Calculated properties

| crystal | symmetry | case | method | remark | result |
|---|---|---|---|---|---|
| β-trisilicon tetranitride | - | Rh$_{\mathrm{Si}}$ center, net spin 1 μB at charge 0 and 2 μB at charge -1 | HISS | the carrier changes its orbital on the way; such barriers missed their lab check, and real ones can be far lower | Marcus barrier for hole capture in charge state -1 0.79 eV |
| monoclinic HfO2 | P21/c | Au on Hf's site, net spin 1 μB at charge +2 and 0 μB at charge +1 | HSE06 | the host also self-traps holes; from an extrapolated curve; such barriers missed their lab check, and real ones can be far lower | Marcus barrier for hole capture in charge state +1 0.15 eV |
| elemental silicon-I | - | S$_{\mathrm{Si}}$–Ni$_{\mathrm{i}}$ center, net spin 0 μB at charge +2 and 1 μB at charge +1 | DD-r²SCAN | other motions may carry the capture; such barriers missed their lab check, and real ones can be far lower | electron capture barrier from Marcus theory (initial charge state +2) 1.27 eV |
| wurtzite GaN | P63mc | Nb on Ga's site, net spin 0 μB at charge +2 and 1 μB at charge +1 | HSE06 | such barriers missed their lab check, and real ones can be far lower | electron capture barrier from Marcus theory (initial charge state +2) 0.01 eV; classical thermal barrier for hole capture from the 1D configuration-coordinate model, starting charge state +1 1.11 eV; Marcus barrier for hole capture in charge state +1 1.10 eV |